First-principles data

formula; space group; system; theory; remark; formation enthalpy [eV]
tetragonal Ba3Ta2O7; I4/mmm; neutral interstitial C atom (C_{i}), supercell size: 24 atoms, reference: pure elements; TM; doubtful: it includes the strain energy of another functional's geometry; 2.26
trigonal CdZn7O8; P3m1; neutral vacancy on the O sublattice (V_{O}) (site 5 of 8), supercell size: 64 atoms, reference: pure elements; PBEsol+D3; doubtful: it includes the strain energy of another functional's geometry; 4.38
Ag3Al4; R3; neutral Al-on-Ag antisite, 28-atom cell, Al-rich; PBEsol; -; 0.03
Ga4TeS3; P3m1; neutral Te-on-Ga antisite (site 4 of 4), 32-atom cell, from the pure elements; HSE06+D3(BJ); doubtful: it includes the strain energy of another functional's geometry; 3.96
monoclinic Y2Sc3InN6; C2; neutral vacancy on the Sc sublattice (V_{Sc}) (site 2 of 3), supercell size: 36 atoms, reference: pure elements; r²SCAN+D3(BJ)-ATM; -; 9.87
orthorhombic Ti3TaPt2Al6; Imm2; neutral vacancy on the Ti sublattice (V_{Ti}) (next to 10 Al and 2 Ti), supercell size: 24 atoms, reference: pure elements; PBEsol; -; 2.45
rhombohedral CuRhF6; R-3; neutral antisite Rh on the Cu sublattice (Rh_{Cu}), supercell size: 32 atoms, reference: pure elements; PBEsol; -; -0.03
tetragonal Y2ScZn; P4mm; neutral interstitial C atom (C_{i}), supercell size: 32 atoms, reference: pure elements; LDA; doubtful: it includes the strain energy of another functional's geometry; -1.07
rhombohedral Hf2RhAl3; R-3m; neutral antisite Rh on the Hf sublattice (Rh_{Hf}), supercell size: 24 atoms, reference: pure elements; HSE06; doubtful: it includes the strain energy of another functional's geometry; -0.51
trigonal Ti2Mo2S5Se3; P3m1; neutral vacancy on the Se sublattice (V_{Se}) (site 1 of 3), supercell size: 36 atoms, reference: pure elements; MACE-MPA-0 (machine-learned potential); doubtful: it includes the strain energy of another functional's geometry; 2.23
trigonal Sc3Ru2Pt; P-3m1; neutral antisite Ru on the Sc sublattice (Ru_{Sc}) (next to 4 Pt and 4 Ru), supercell size: 36 atoms, reference: pure elements; PBEsol; -; 2.92
tetragonal Pt8Te; I4/mmm; neutral vacancy on the Pt sublattice (V_{Pt}) (next to 10 Pt and 2 Te), Pt-rich limit, 27-atom supercell; r2SCAN; -; -0.08
cubic Cr2Ru; Fd-3m; neutral antisite Cr on the Ru sublattice (Cr_{Ru}), Cr-rich limit, 24-atom supercell; MS2; -; 1.60
trigonal HfZrCS; P-3m1; neutral vacancy on the S sublattice (V_{S}), supercell size: 32 atoms, reference: pure elements; PBEsol; -; 4.33
monoclinic TaW2MoAs6; Cm; neutral antisite Ta on the As sublattice (Ta_{As}) (next to 1 As, 1 Mo, 2 Ta and 1 W), supercell size: 30 atoms, reference: pure elements; MS-B86bl; doubtful: it includes the strain energy of another functional's geometry; 2.04
trigonal Ga6P5Sb; P3m1; neutral antisite Ga on the P sublattice (Ga_{P}) (site 1 of 5), supercell size: 48 atoms, reference: pure elements; MACE-MPA-0 (machine-learned potential); -; 1.27